First-principles data

According to DFT (LDA), layered hexagonal GaN alloyed with Ca and Ta (8.33% and 4.17% of the cation sublattice, respectively), flat layers imposed (fully relaxed Ga42Ca4Ta2N48 supercell, one special quasi-random structure) (remark: not checked against measurements) has an energy relative to the wurtzite phase of 362.9 meV per formula unit.
According to DFT-r2SCAN, a metal with a share of the trapped electrons at an O vacancy holding one H (charge -1; with two electrons trapped on metals) in glassy In2O3 (remark: such values missed their lab check, which had only other elements; a learned potential made the glass; most sites may ionize in a larger cell; some sites include a lasting rearrangement of the glass; most sites are probably less stable than at charge +1) has an average absolute ¹¹⁵In quadrupole coupling constant C_Q over 5 sites occupied by In of 241 MHz, an unsigned quadrupolar coupling C_Q of the ¹¹⁵In nucleus, lowest value among 5 sites where the species is In of 157 MHz, an upper end of the range of ¹¹⁵In C_Q magnitudes at 5 indium sites of 376 MHz and a spread (1 s.d.) in the absolute value of the nuclear quadrupole coupling constant C_Q of ¹¹⁵In among 5 sites where the atom is indium of 82 MHz.
According to HSE06 on r²SCAN+rVV10 geometries, Hf0.5Zr0.5O2 (polar orthorhombic Pca2₁) doped with Sc on 6.25% of the cation sublattice and charge-balanced by vacancies on 1.56% of O sites ((111)-oriented film at -1% epitaxial strain, biaxial, one Hf15Zr15Sc2O63 special quasirandom structure, uniform switching through the Pbcm phase, oxygen ions passing through the cation planes) (remark: not checked against measurements) has an energy barrier to polarisation reversal, ΔEb of 172.2 meV per formula unit.
According to detailed balance with unit sticking on RPBE//rev-vdW-DF2, SiH3Cl on a C54 TiSi2(131) surface terminated by both Si and Ti atoms (indexed with a < b < c) (remark: the same calculation in rev-vdW-DF2 missed its lab check on binding energies; some starts fell apart, so it may be short-lived) has a log10 k_des(200 °C) in s⁻¹ of 9.3, a log10 k_des(300 °C) in s⁻¹ of 10.5 and a log10 k_des(400 °C) in s⁻¹ of 11.3.
At the scalar-relativistic Hartree-Fock level, an isolated neutral Ne–W atom pair (pair energy minus the sum of the isolated-atom energies, lowest state found) (remark: not checked against measurements; lacks spin-orbit coupling, which matters here) shows an interaction potential at an internuclear distance of 1.4 Å of 15.56 eV, an interaction potential at an internuclear distance of 1.5 Å of 10.33 eV, an interaction potential at an internuclear distance of 1.6 Å of 7.032 eV, an interaction potential at an internuclear distance of 1.8 Å of 3.581 eV, an interaction potential at an internuclear distance of 2 Å of 1.866 eV and an interaction potential at an internuclear distance of 2.2 Å of 1.051 eV.
At the r²SCAN ΔSCF level, a random atom in non-crystalline In-Zn oxide of metal composition In:Zn = 1:3 (free of defects) (remark: not checked against measurements; a learned potential made the glass) shows an average O 1s binding energy of the 11 sites bonded to 1 In and 3 Zn minus the average for O in the defect-free film of 0.02 eV, an O 1s core-level shift (CLS) averaged over the 6 sites with 4 Zn as bonded neighbours and referenced to the mean O binding energy in the defect-free film of 0.22 eV, a Zn 2p BE shift vs. the defect-free film's Zn mean (average of 8 sites) of -0.05 eV, a Zn 2p BE shift vs. the defect-free film's Zn mean (lowest of 8 sites) of -0.40 eV, a Zn 2p binding energy minus its mean over Zn atoms in the defect-free film, highest of 8 sites of 0.20 eV and a Zn 2p XPS BE shift variability between sites (1 SD, n = 8) of 0.22 eV.
According to DFT-r2SCAN, an In atom (bonded to 5 O; to 6 O without the defect; 2.67 Å from the defect) at an O vacancy (charge +2; the missing O was bonded to 2 In, 1 Ga and 1 Zn; nearest metals Ga at 2.0 Å, Zn at 2.0 Å, In at 2.2 Å, In at 2.7 Å and In at 2.8 Å) in amorphous InGaZnO4 of low density (5.53 g/cm³) (remark: such values missed their lab check, which had only other elements; a learned potential made the glass) has a C_Q (e²qQ/h) of ¹¹⁵In of 142 MHz and a quadrupolar asymmetry of 0.31.
According to rev-vdW-DF2, cyclo[C(C(CH)(CH2))CCHC(CH3)CHCH] adsorbed on Ru(10-15) has a shortest C-Ru distance (adsorbate C, surface Ru) of 2.05 Å and a maximum C–C bond distance in the adsorbate of 1.51 Å.
According to r²SCAN+rVV10, a free-standing (110) film of 8 cation layers cut from monoclinic (P21/c) ZrO2 (with 3 HF taken up on each face per 39 Å² cell) (remark: not checked against measurements; sensitive to the arrangement of H; the k-mesh can miss a band edge) has a VBM depth below the mean vacuum level of the two faces of 8.04 eV, a depth of the conduction band minimum below the vacuum level, averaged over both faces of 3.71 eV and a computed E_gap (counting any surface states) of 4.3 eV.
According to harmonic transition-state theory on optB88-vdW//rev-vdW-DF2, CH3OH(ads) → CH3O(ads) + H(ads) on CoSi2(110) with mixed Co/Si termination (remark: the same calculation in rev-vdW-DF2 missed its lab check on barriers) has a log₁₀ of the forward rate constant kf (s⁻¹) at 200 °C of 9.4, a log₁₀ of the forward rate constant kf (s⁻¹) at 300 °C of 10.0, a log₁₀ of the forward rate constant kf (s⁻¹) at 400 °C of 10.4, a log10 of the reverse rate coefficient in s⁻¹ per surface site at 300 °C, for unit coverages of the reacting species of 1.1 and a log10 γ at 300 °C, γ = reaction probability per gas-surface collision of -0.5.
According to optB88-vdW//r²SCAN+rVV10, the reaction [S]* + Hf(OtBu)4 → OtBu* + [S]Hf(OtBu)3* (Hf(OtBu)4 = tetrakis(tert-butoxo)hafnium) at a full inhibitor layer of butanethiol (bound by BuSH → C4H9* + S* + ½ H2; 2.7 per nm²), less one molecule per cell, on W (110), bare (slab cell with a surface area of 1.48 nm²) (remark: not checked against measurements; from a constrained structure, not a true saddle) has an ETS − E(separated reactants) of -0.10 eV and a ΔE‡ (from the adsorbed state) of 1.45 eV.
According to DFT-PBEsol, the band of the Si-Si stretch of Si bonded to three C and Si (mixed with the motion of the slab's own bonds; one mode per cell) at the reacting site after the step SiMe3Cl → SiMe3* + Cl* on p(2×2) buckled-dimer reconstruction of clean Si(100) (A_cell = 1.2 nm²) (remark: not checked against measurements; the product may have lower forms) has an IR band intensity per simulation cell (electric field along the surface normal) of 0.3 km/mol.
According to DFT-HSE06, a vacancy on an O site in a stack of amorphous Al2O3 with TaN(001) electrodes on both sides (N = 8.0×10¹³ cm⁻², a-Al2O3 site coordinated to 3 Al, 5.2 Å from the electrode's outermost plane at interface 1) (remark: one site in one model; includes a wider rearrangement of the stack; not checked against measurements) has an E_form (EF = electrode Fermi level, μ referenced to molecular O2) of 5.06 eV and an energy to move O from this site to the nearer interface (negative if favorable) of 0.02 eV.
At the PBE0-D3(BJ)//ωB97X-D3(BJ) level, the gas-phase dissociative ionization e⁻ + (CH2SiH3)2 → CH2SiH3⁺ (rearranged) + CH2SiH3 + 2 e⁻ (parent molecule: 1,4-disilabutane) (remark: not checked against measurements) shows a thermochemical threshold at 0 K of 10.44 eV.
At the r²SCAN + Boltzmann transport with a constant mean free path level, AsCd4Cu7 (#58) (geometry optimized at the r²SCAN level, axis convention c < a < b) (remark: not checked against measurements) shows a three-axis average of the transverse orbital MR at a field-mean free path product of 100 T nm of 6.2 %, a three-axis average of the transverse orbital MR at a field-mean free path product of 1000 T nm of 120 %, an orbital magnetoresistance with field parallel to current (average of three axes, B times mean free path = 100 T nm) of 3.2 % and an orbital magnetoresistance with field parallel to current (average of three axes, B times mean free path = 1000 T nm) of 41 %.
At the DFT-r2SCAN level, a N self-interstitial in BN (boron nitride) (#216) (lowest-energy configuration for each charge state) (remark: not checked against measurements) shows a lowest of the three principal elastic dipole components, charge -1, Fermi level pinned to the VBM (positive = lattice dilation) of 18.0 eV, an intermediate principal double-force moment of the defect (elastic dipole, positive = expansive), charge -1, Fermi level at the top of the valence band of 18.0 eV and a most positive principal value of the elastic dipole tensor for charge state -1, Fermi level pinned at the VBM (positive for an expansive defect) of 49.9 eV.